Simulation summary

When a (1 1 0)-oriented surface of orthorhombic ZnSiN2 [No. 33] (outermost layer ZnN, subsurface Zn, from the bulk band edges) is calculated with hybrid DFT (HSE06), the ionization potential is 7.3 eV. When interstitial Si in Bi2Si3O9 [P63/m] is calculated with r2SCAN with HSE06 band edges, the zero-phonon line for hole capture in charge state +2 is 2.63 eV and the lattice reorganization energy λ (h⁺ capture, initial q = +2) is 1.90 eV.